When a GeSc2Te4(100) slab in I-4m2 (slab thickness = 14.6 Å) is calculated with HSEsol, the computed band gap is 1.1 eV. When Zr2Sn2S7Se in Pm is calculated with HSE06+D3, the computed band gap is 0.9 eV.